Calculated properties

r2SCAN meta-GGA gives Ni3Pd3In2Sn4 in Imm2 a formation energy of -0.34 eV per atom. r2SCAN meta-GGA predicts that SrCa2In2As4 in C2/m has a formation energy of -0.99 eV per atom. DFT-LDA gives orthorhombic MoCu3N4 in Pmn2_1 (remark: doubtful: it includes the strain energy of another functional's geometry) a formation energy of 0.08 eV per atom. PET-OMAD-S (machine-learned potential) predicts that rhombohedral LiScSe2 in R3m has a formation energy of -1.56 eV per atom. DFT (PBEsol) predicts that rhombohedral Hg4MgSe3Te2 in R3m has a formation energy of -0.34 eV per atom. HSE06+D3(BJ) predicts that monoclinic NbZrSe4 in P2/m has a formation energy of -1.19 eV per atom. DFT (PBEsol) gives hexagonal Al2Ag3Zn3 in P-62m a formation energy of 0.05 eV per atom. DFT (PBEsol) gives tetragonal In5NP4 in I-4 a formation energy of -0.12 eV per atom.